{"formula": "Al8SbAs7", "sg": "F-43m, #216", "case": "O dopant on an As site, ordered alloy, 24g site, 4 Al nearest neighbours at a mean 2.47 Å, elemental reservoirs", "xc": "HSE06 hybrid DFT", "remark": "not checked against measurements", "formation energy ΔEf with the Fermi level at the center of the bandgap [eV]": -1.34, "favoured charge state with the Fermi energy at the middle of the band gap [e]": 1, "formation energy in the +1 charge state with the Fermi level at the valence band maximum [eV]": -2.17, "formation energy in the -1 charge state with the Fermi level at the valence band maximum [eV]": -0.16}
{"formula": "rhombohedral Sb2Te3", "sg": "R-3m", "case": "interstitial Ar, with the pure elements as reservoirs", "xc": "rev-vdW-DF2 with HSE06 band edges", "remark": "an unsure finite-size correction; a lower state may be missing; not converged with the cell's size; not checked against measurements", "formation energy ΔEf with the Fermi level at the center of the bandgap [eV]": 2.12, "favoured charge state with the Fermi energy at the middle of the band gap [e]": 0.00}
{"formula": "rhombohedral perovskite LaAlO3", "case": "W dopant on a La site, each chemical potential set to the energy per atom of the pure element", "xc": "r2SCAN with HSE06 band edges", "remark": "not checked against measurements", "formation energy ΔEf with the Fermi level at the center of the bandgap [eV]": 8.12, "favoured charge state with the Fermi energy at the middle of the band gap [e]": 1}
{"formula": "Ga7AlAs8", "sg": "F-43m, #216", "case": "Be dopant on an Al site, ordered compound, μi set to the pure elements", "xc": "HSE06 hybrid DFT", "remark": "not checked against measurements", "formation energy ΔEf with the Fermi level at the center of the bandgap [eV]": 0.65, "favoured charge state with the Fermi energy at the middle of the band gap [e]": -1, "formation energy in the -1 charge state with the Fermi level at the valence band maximum [eV]": 1.39}
{"formula": "luzonite-type Ga3AlAs4", "case": "F dopant on an As site, ordered compound, μi set to the pure elements", "xc": "r2SCAN with HSE06 band edges", "remark": "not checked against measurements", "formation energy ΔEf with the Fermi level at the center of the bandgap [eV]": -1.24, "favoured charge state with the Fermi energy at the middle of the band gap [e]": 0.00}
{"formula": "cubic SrTiO3", "sg": "Pm-3m", "case": "Mn on Sr's site, with the pure elements as reservoirs", "xc": "r2SCAN with HSE06 band edges", "remark": "not checked against measurements", "formation energy ΔEf with the Fermi level at the center of the bandgap [eV]": 3.58, "favoured charge state with the Fermi energy at the middle of the band gap [e]": 1}